Computed values

formula, space group, system, method, remark, net magnetization [μ_B/atom]
VAl8, I4/mmm, -, HSE06 hybrid DFT, -, 0.26
Mo6MnFeAl4C4, Cm, +0.8% uniaxial strain along [010], r2SCAN meta-GGA, -, 0.18
ScMn2Al4, I4/mmm, -, r2SCAN+rVV10, -, 0.63
Ca2Co2CuO5, Amm2, -, optPBE-vdW, -, 0.35
Pt4NiCu3, P4/mmm, -, HSE06 hybrid DFT, -, 0.20
LaCuF6, R-3, -, WC, -, 0.00
NiO, Fm-3m, +0.8% biaxial strain in the (001) plane, r2SCAN meta-GGA, not the ground state, 1.00
Mn3ZnSeTe3, P3m1, -, HSE06 hybrid DFT, -, 1.87
Sr2VGeO6, Fm-3m, -, HSE06 hybrid DFT, -, 0.10
H8Ni3P2O12, P21/c, -, HSE06 hybrid DFT, -, 0.24
HMnOBr, Cmc21, -, HSE06 hybrid DFT, -, 0.00
CrRh4NiAl2, P4/mmm, -, DFT (PBEsol), -, 0.43